* am-InGaZnO4, O atom (bonded to 1 In, 1 Ga and 1 Zn; 3.03 Å from the defect) at an O vacancy holding two H (charge 0; as two H on metals; the missing O was bonded to 2 Ga and 1 Zn; nearest metals Ga at 1.7 Å, Ga at 1.9 Å, Zn at 2.0 Å, Zn at 3.8 Å and In at 3.9 Å): HSE06 on r2SCAN geometries (remark: such values missed their lab check; a learned potential made the glass) nuclear quadrupole coupling constant C_Q of ¹⁷O 4.88 MHz